compound  space group  case  functional  remark  result
gas-phase dissociative electron attachment e⁻ + In(iPr)3 → In(iPr)2 + iPr⁻  -  -  ωB97M-V//ωB97X-D3(BJ)  not checked against measurements  minimum energy thermochemically required for the reaction at 0 K 2.52 eV
the gas-phase reaction AlEt3 + H2O → AlEt2(OH) + C2H6  -  -  PBE0-D3(BJ)  not checked against measurements  heat of reaction at 298 K (ΔH, negative if exothermic) -145.5 kJ/mol; reaction entropy at 298 K and 1 bar 4 J/(mol K)
hydroxylated α-Al₂O₃(0001) with 15.3 bridge-bonded OH per nm², in which 10.2 OH per nm² have been substituted by Cl  -  1.37 nm² surface cell  r2SCAN+rVV10  a rebuilt layer, which a real surface needn't reach; from a provisional projection  bond-averaged Cl-Al ICOHP for added Cl atoms with Al coordination number 1 -7.07 eV; mean BO(Cl–Al) by ICOBI, added Cl bonded to 1 Al 0.86
clean Mo(110)  -  recoil ejection of Mo from the surface, outermost molybdenum atom, bonded to 10 Mo neighbors in the surface, launched outward along the normal with 8.041 eV, 0.84 nm² surface cell at 0 K, one trajectory  r2SCAN molecular dynamics  -  rise in potential energy 138.38 fs into the simulation 6.85 eV; rise in potential energy 174.38 fs into the simulation 7.01 eV; rise in potential energy 216.38 fs into the simulation 7.23 eV
H/4H-SiC(0001) (1 ML, atop Si)  -  C atom (in C3H9Si; bonded to 3 H and Si; one of 3 alike) of the adsorbed product of the step Si-H* + SiMe3(NMe2) → Si-SiMe3* + HNMe2, surface coverage 1.02 nm⁻²  r2SCAN+rVV10  the product may have lower forms  length of the shortest carbon–hydrogen bond 1.09 Å; d_max(C–H) 1.10 Å; bond distance R(C–Si) 1.88 Å; height above the topmost non-hydrogen atom of the adsorbate-free surface 3.4 Å
D022 Al₃Hf  -  single-crystalline D0_22 phase, (111) top surface, I ∥ [11̄0], specularity parameter p = 0 at all surfaces  r2SCAN + a Boltzmann size-effect model  not checked against measurements; its bulk resistivity comes from a calculation that missed its lab check  electrical resistivity at T = 295 K for a square cross-section interconnect line with 5 nm width 28.0 μΩ-cm; electrical resistivity at T = 295 K for a square cross-section interconnect line with 10 nm width 18.6 μΩ-cm; electrical resistivity at T = 295 K for a square cross-section interconnect line with 20 nm width 13.8 μΩ-cm
interstitial H near the pseudomorphic Al₀.₂₅Ga₀.₇₅N/GaN(0001) interface  -  2.5 Å inside GaN from interface 2, where its N face (0001̄) meets Al₀.₂₅Ga₀.₇₅N, charge +1 geometry bonded to 1 N, charge -1 geometry bonded to 3 Ga  TASK  one site in one model; a metastable level in HSE06; the same calculation in HSE06 missed its lab check  trap energy E_T − E_V for the 0/-1 transition, with respect to the GaN valence band 1.45 eV
OH-terminated SiO₂(101) (α-cristobalite, single silanols, 4.9 OH nm⁻²)  -  etch step (*O)3Si(NH2) + HF(g) + H2O(g) → (*O)2SiF(NH2) + *OH + H2O(g) (HF breaking the Si-O back bond, with H2O as the proton's relay), 1.63 nm² surface cell  RPBE//r2SCAN+rVV10  not checked against measurements  pre-reaction coadsorption energy of the two molecules (negative values indicate binding) -0.71 eV; reaction energy from separated reactants to separated products 0.87 eV; ΔE on going from isolated reactants to isolated products at the preferred site among those tested -0.12 eV; final-state energy relative to the separated reactants (products still adsorbed) 0.64 eV
an isolated pair of neutral Y and Hg atoms  -  lowest electronic state found, positive if the Hg end is positive  scalar-relativistic r2SCAN  -  dipole moment with the atoms 0.8 Å apart -6.16 D; dipole moment with the atoms 0.9 Å apart -6.20 D; dipole moment with the atoms 1 Å apart -6.60 D; dipole moment with the atoms 1.1 Å apart -7.12 D; dipole moment with the atoms 1.2 Å apart -1.66 D; dipole moment with the atoms 1.3 Å apart -2.19 D
Si₃N₄  -  nitrogen recoil atom, prototype: β-Si₃N₄, PKA site: on 3-fold axis, CN = 3 (Si), cell: 182 atoms, T = 0 K, PKA direction: [0.03 -0.27 0.24 1], angle to PKA→bonded neighbor vector: 41°, impact parameter b = 0.9 Å for N 2.7 Å ahead, E_PKA = 17.2 eV, one trajectory  r2SCAN molecular dynamics  -  kinetic energy of the primary knock-on atom at 27.54 fs 1.79 eV; kinetic energy of the primary knock-on atom at 38.78 fs 0.35 eV; kinetic energy of the primary knock-on atom at 59.83 fs 0.78 eV; kinetic energy of the primary knock-on atom at 87.72 fs 0.09 eV; kinetic energy of the primary knock-on atom at 129.83 fs 0.03 eV; kinetic energy of the primary knock-on atom at 195.26 fs 0.13 eV
one Cr atom on suspended single-layer 1H-MoS₂ with two adjacent S2 double vacancies, each an empty column  -  -  r2SCAN+rVV10  this method missed its lab check  binding energy at the global-minimum site with respect to the free atom, positive if bound 3.07 eV; E_TS (through-sheet penetration, free atom = 0) -1.10 eV; energy at the most stable site relative to bulk Cr 0.68 eV; E_TS for penetration vs. bulk Cr 2.65 eV; relative energy of the deepest site (zero: adatom on pristine sheet) -1.70 eV; ΔE_TS for passing through the sheet (ref. adatom on pristine sheet) 0.28 eV
near-interfacial V_O in an amorphous La₂O₃/SiO₂ bilayer, both layers amorphous  -  0.5 Å into the amorphous La2O3 from interface 1, total charge +1, reaction: H in the O vacancy → the vacancy + H on a nearby anion  HSE06 + transition-state theory with a kT/h prefactor  one path at one site in one model; may include a change elsewhere in the stack; not checked against measurements  log10(k_f/s⁻¹) with zero-point energy correction at 125 °C -1.9; log10(k_f/s⁻¹) with zero-point energy correction at 400 °C 4.4; log10(k_rev/s⁻¹) with zero-point energy correction at 125 °C 3.5; log10(k_rev/s⁻¹) with zero-point energy correction at 400 °C 7.6
a free-standing (011) film of 12 cation layers cut from monoclinic (P21/c) Hf0.5Zr0.5O2  -  Hf and Zr in alternate planes, bare  r2SCAN+rVV10  not checked against measurements; the k-mesh can miss a band edge  bulk-referenced electron affinity (average of the two surfaces) 2.05 eV
a free-standing (110) film of 8 cation layers cut from monoclinic (P21/c) ZrO2  -  with 3 × (O replaced by NH) on each face per 39 Å² cell  one-shot HSE06 on r2SCAN+rVV10 orbitals and geometries  not checked against measurements; sensitive to the arrangement of H; the k-mesh can miss a band edge  energy from the valence band maximum to the vacuum level (average of both surfaces) 5.71 eV; electron affinity χ (two-surface average) 1.12 eV; theoretical band gap (counting any surface states) 4.59 eV
the gas-phase dissociative electron attachment e⁻ + PhNHMe → Ph⁻ + NHMe  -  parent molecule: N-methylaniline  B2GP-PLYP-D3(BJ)//ωB97X-D3(BJ)  not checked against measurements  minimum energy thermochemically required for the reaction at 0 K 3.21 eV
clean Pt(111)  -  reaction [C2H3O2]* + MoCl5 → Cl* + [C2H3O2]MoCl4* at a full inhibitor layer of acetic acid (bound by AcOH → C2H3O2* + ½ H2; 7.2 per nm²), cell footprint 1.67 nm², gas pressure set to 10 Pa  transition-state theory on optB88-vdW//r2SCAN+rVV10  not checked against measurements; a product has no bond to the surface, and might desorb; an unconfirmed saddle; each molecule is taken to wait as the bound ion; the adsorbed precursor is ionized, so this holds only at about one per cell; with estimated vibrations  base-10 logarithm of the per-site net rate in s⁻¹ at 250 °C, assuming no competing reactions -14.9; base-10 logarithm of the per-site net rate in s⁻¹ at 400 °C, assuming no competing reactions -11.8; base-10 logarithm of the per-site net rate in s⁻¹ at 550 °C, assuming no competing reactions -9.8
amorphous Si₃N₄ with NH₂ and NH site densities of 4.3 and 4.3 nm⁻², respectively, vs. amorphous SiO₂ with an OH site density of 4.1 nm⁻²  -  initial uptake of HfCl4 after the inhibitor bis(dimethylamino)dimethylsilane (100 Pa; a full layer wherever it stays), precursor pressure at the surface 10 Pa  transition-state theory on ωB97M-V//r2SCAN+rVV10 (no better than guessing on published processes)  r2SCAN+rVV10 missed its lab check on sticking probabilities; first steps on ideal surfaces, not a film's selectivity; one patch of a glass that a learned potential made; the slab has a lower form; this approach missed its lab check on selectivity; uptake on Si3N4 may be too high; uptake on SiO2 is rough  log10 of the ratio of the uptake rate on Si₃N₄ to that on SiO₂ at 150 °C 0.0; log10 of the ratio of the uptake rate on Si₃N₄ to that on SiO₂ at 250 °C 0.0; log10 of the ratio of the uptake rate on Si₃N₄ to that on SiO₂ at 350 °C 0.0
H-covered Ni(111) at a coverage of 4.8 H atoms/nm², starting from the clean surface  -  reaction H(g) → H(surface), 0.62 nm² surface cell  rev-vdW-DF2//r2SCAN+rVV10  r2SCAN+rVV10 missed its lab check; its electronic state is in doubt  avg. reaction energy, zero to current coverage -2.97 eV
amorphous In-Ga-O with In:Ga = 2:1  -  O atom (bonded to 2 In and 1 Ga; 3.65 Å from the defect) at an O vacancy (charge +2; the missing O was bonded to 1 In and 2 Ga; nearest metals Ga at 2.3 Å, Ga at 2.4 Å, In at 2.4 Å, Ga at 3.1 Å and Ga at 3.1 Å)  r2SCAN  such values missed their lab check; a learned potential made the glass; the structure isn't a minimum in HSE06; includes a lasting rearrangement of the glass; the sign means little, as η is near 1  ¹⁷O NMR quadrupolar coupling parameter C_Q -4.90 MHz; electric-field-gradient (EFG) asymmetry η 1
coherent epitaxial Ag layer on the clean TiN(111) surface with Ti as the outermost substrate layer  -  -  r2SCAN+rVV10  -  ε_∥ vs. own fcc (111) (+ tensile, − compressive) 3.6 %
fluorine-terminated (110) face of rutile TiO₂ with 5.2 bridging and 5.2 singly coordinated F per nm²  -  etch step *TiF2 + *O + HF(g) + HF(g) → *TiF2-F + *O-H + HF(g) (HF splitting its H-F bond over TiF2 and O, with a second HF as the proton's relay), reactant geometry around one Ti of the site: r(Ti-O) = 1.86, 1.90, 1.90, 2.02 Å, r(Ti-F) = 1.97, 1.97 Å, in-plane cell area 1.15 nm²  transition-state theory on ωB97M-V//r2SCAN+rVV10  not checked against measurements; sensitive to the slab's thickness; the surface is metastable, as it has a lower form  log10 of the rate coefficient in s⁻¹ for crossing the activation barrier from the adsorbed state, 25 °C -9.8; log10 of the rate coefficient in s⁻¹ for crossing the activation barrier from the adsorbed state, 250 °C -1.2; log10 of the rate coefficient in s⁻¹ for crossing the activation barrier from the adsorbed state, 600 °C 3.2
Si(001)-(2×1) surface terminated with hydrogen except at the reaction site  -  band of the Ge-Si stretch of SiH3 bonded to Ge (mixed with the motion of the slab's own bonds; one mode per cell) at the reacting site after the step SiH4(g) → SiH3* + H* (at the two atoms of one dimer (bare Si and bare Ge)), cell area 2.4 nm²  rev-vdW-DF2  the product may have lower forms  average bond length for the stretching mode 2.388 Å
the aqueous cleavage of the Si-N bond of Si(NH2)3-NHSiH3 (a cluster model of silicon nitride) by acid hydrolysis with H3O⁺  -  3 further explicit waters, etchant at 1 mol/L, associative path  r2SCAN-D4/SMD//B3LYP-D4  this method missed its lab check; the change with temperature is unreliable; probably overstates the barrier, as another protonated group would leave first; another path, with a much lower barrier, may be taken instead; ωB97M-V's Si-N barriers are far below those from measured etch rates  log10(k_Eyring/s⁻¹) per bond at 80 °C with 1 mol/L etchant 4.8; log10(k_Eyring/s⁻¹) per bond at 160 °C with 1 mol/L etchant 6.3
clean (101̄0) surface of GaN strained in-plane by −3.0%  -  neutral Si atom on Ga's site, 1.24 nm² surface cell  r2SCAN+rVV10  includes a rearrangement of the surface; the reference has a trapped carrier, so it depends on that one's depth  Bader charge of the Si atom (in the sixth atomic layer) 3.16 e
gas-phase reaction MoOF2 → MoOF + F  -  -  PBE0-D3(BJ)  -  ΔH_rxn at 298 K 528.4 kJ/mol; reaction entropy at 298 K and 1 bar 133 J/(mol K)
TiB  Pnma  r2SCAN structure, axes b < c < a  HSE06 + Boltzmann transport with a constant mean free path  the same calculation in r2SCAN missed its lab check; so anisotropic that a polycrystal's value can lie far from the mean  effective carrier density derived from the magnitude of the averaged Hall coefficient at 295 K 8.02 ×10²² cm⁻³; Hall mobility μ_H at 295 K per nanometer of mean free path 0.726 cm²/(V s)
InGaZnO4  P2/m  interstitial Ga, Ga and Zn ordered in rows, charge +2, spin 1/2, about Cs symmetry, nucleus: O with 1 Ga at 2.00 Å and 3 In at 2.12 to 2.21 Å, 2.12 Å from the atom with the most spin  DD-PBE0 on HSE06 geometries  this charge is never the stable one  isotropic part of the ¹⁷O hyperfine tensor -63.4 MHz; ¹⁷O anisotropic hfi parameter (A∥ − a)/2 -10.2 MHz; e²qQ/h for ¹⁷O -1.77 MHz; integrated spin magnetization in the atom's Voronoi volume 0.065 electrons
H-terminated Si(001)-(2×1) except at the reaction site  -  reaction CH3* + H* → CH4(g) (recombinative desorption) at neighbouring atoms of two dimers in one row (Si-CH3 and Ge-H), 2.36 nm² surface cell  transition-state theory on RPBE//r2SCAN+rVV10  r2SCAN+rVV10 missed its lab check on barriers; a state with two lone dangling bonds may have a lower, spin-polarized form  base-10 logarithm of the barrier-crossing rate constant in s⁻¹ at 400 °C -5.6; base-10 logarithm of the barrier-crossing rate constant in s⁻¹ at 600 °C -1.3; base-10 logarithm of the barrier-crossing rate constant in s⁻¹ at 800 °C 1.5; base-10 logarithm of the barrier-crossing rate constant in s⁻¹ at 1000 °C 3.3
third transition state in the aqueous cleavage of the Si-O bond of SiF-O at a corner of the cage Si4O6, whose other corners bear H (a cluster model of SiO2) by acid hydrolysis with H3O⁺  -  3 further explicit waters, etchant at 1 mol/L, associative path; at this point: H transfer  ωB97M-V/SMD//B3LYP-D4  -  WBI(Si–O_leaving) 0.45; q_IAO(central Si) 1.88 e; IAO-derived partial atomic charge on the O being displaced -0.88 e
non-crystalline In–Ga–Zn oxide with [In]:[Ga]:[Zn] = 3:1:1  -  O atom (bonded to 1 In, 1 Ga and 1 Zn; to 1 In and 2 Ga without the defect; 3.77 Å from the defect) at interstitial H (charge -1; as a hydroxyl; nearest metals Zn at 2.5 Å, Ga at 2.5 Å, Zn at 2.5 Å, In at 2.6 Å and In at 2.8 Å)  r2SCAN  such values missed their lab check; a learned potential made the glass; it may ionize in a larger cell; metals trap two of the electrons, and in HSE06 such forms are almost never as stable as charge +1; includes a lasting rearrangement of the glass; the sign means little, as η is near 1  ¹⁷O NMR quadrupolar coupling parameter C_Q -4.01 MHz; electric-field-gradient (EFG) asymmetry η 0.91
gaseous SiF4(py)⁺  -  doublet, in loosely held pieces, cation of: tetrafluoro(pyridine)silicon  ωB97X-D3(BJ)  -  net atomic charge of silicon in the Hirshfeld scheme 0.70 e; least positive Hirshfeld partial charge among the fluorine atoms -0.17 e; most positive stockholder (Hirshfeld) charge of any F atom -0.15 e; Hirshfeld ρ_s(Si) 0.01; lowest Hirshfeld spin population on a single F atom 0.00; highest Hirshfeld atomic spin density on any F atom 0.01
gaseous (CH3)2NCNCH(CH3)2  -  -  ωB97M-V//ωB97X-D3(BJ)  not checked against measurements  first adiabatic ionization energy 5.34 eV